Calculated properties

Compound  System  Functional  Clamped-ion piezoelectric constant e33 [C/m²]  e33, ionic part [C/m²]  Frozen-ion elastic constant C33 [GPa]
wurtzite AlN with Mg on 8.33% of the cation sites and Ti on 8.33% of the cation sites  (0001) film at 0% biaxial strain, one quasi-random Al40Mg4Ti4N48 cell, single domain  r2SCAN+rVV10  -0.48  2.31  434
wurtzite AlN with B on 4.17% of the cation sites  (0001) film at -2% biaxial strain, one quasi-random Al46B2N48 cell, single domain  r2SCAN+rVV10  -0.54  1.63  528